Simulation summary

crystal	space group	theory	remark	bulk over shear modulus	longitudinal sound speed [km/s]	transverse sound speed [km/s]	mean sound speed [km/s]	Debye temperature [K]	minimum lattice thermal conductivity [W/(m K)]
Cu2YBaGe2	P-3m1	DFT (r2SCAN)	metallic, and in good metals electrons carry most of the heat	1.74	4.38	2.50	2.78	294	0.66